First-principles data

- BiTiSbO6 [P312, #149], at 300 kelvin: r2SCAN median group velocity of heat-carrying phonons 2.0 km/s
- disodium trititanate (Na2Ti3O7) [P2_1/m, #11], at 300 kelvin: r2SCAN median velocity of phonons carrying heat along the worst-conducting direction 2.7 km/s, median heat-carrier lifetime in the least thermally conductive direction 6.0 ps
- Ni2O(SO4) [C2/m], at 300 K: r2SCAN+U median velocity of phonons carrying heat along the worst-conducting direction 2.0 km/s, median heat-carrier lifetime in the least thermally conductive direction 4.9 ps
- α-BiBO [C2, #5], at 300 kelvin: r2SCAN median velocity of phonons carrying heat along the worst-conducting direction 1.6 km/s
- magnesium dimolybdate (MgMo2O7) [P2_1/c, #14], at 300 kelvin: r2SCAN median velocity of phonons carrying heat along the worst-conducting direction 1.2 km/s, median heat-carrier lifetime in the least thermally conductive direction 5.6 ps
- CaB5O7F3 [Cmc2_1, #36], at 600 kelvin: r2SCAN median group velocity of heat-carrying phonons 2.5 km/s
- moganite-type AlPO4 [P2/c], at 600 K: r2SCAN median group velocity of heat-carrying phonons along the direction of highest thermal conductivity 2.6 km/s, median phonon lifetime (heat-carrying modes, κ_max direction) 4.1 ps
- RbZn(HSeO3)2Br [P2/c, #13], at 300 kelvin: r2SCAN median group velocity of heat-carrying phonons along the direction of highest thermal conductivity 1.4 km/s, median phonon lifetime (heat-carrying modes, κ_max direction) 6.1 ps
- NdTa7O19 [P-6c2], at 300 K: r2SCAN median velocity of phonons carrying heat along the worst-conducting direction 1.8 km/s
- RbZn(HSeO3)2Cl [P2/c, #13], at 300 kelvin: r2SCAN median velocity of phonons carrying heat along the worst-conducting direction 1.1 km/s, median heat-carrier lifetime in the least thermally conductive direction 8.7 ps
- BaGa2SiO6 [C2/c, #15], at 300 kelvin: r2SCAN median velocity of phonons carrying heat along the worst-conducting direction 1.2 km/s, median heat-carrier lifetime in the least thermally conductive direction 2.3 ps
- phosphorus(V) oxide (P2O5) [Fdd2, #43], at 300 kelvin: r2SCAN median group velocity of heat-carrying phonons 2.7 km/s
- YBO2Se [Cmc2_1, #36], at 300 kelvin: r2SCAN median velocity of phonons carrying heat along the worst-conducting direction 2.1 km/s
- GeVO4 [I-4, #82], at 300 kelvin: r2SCAN+U median group velocity of heat-carrying phonons 2.9 km/s
- SiH [P-3m1, #164], at 300 kelvin: r2SCAN+rVV10 median group velocity of heat-carrying phonons along the direction of highest thermal conductivity 3.6 km/s, median phonon lifetime (heat-carrying modes, κ_max direction) 7.0 ps
- RbCr3O8 [C2/m, #12], at 300 kelvin: r2SCAN+U median group velocity of heat-carrying phonons along the direction of highest thermal conductivity 1.8 km/s, median phonon lifetime (heat-carrying modes, κ_max direction) 1.4 ps
- Se2S [P1, #1], at 300 kelvin: r2SCAN+rVV10 median group velocity of heat-carrying phonons 1.2 km/s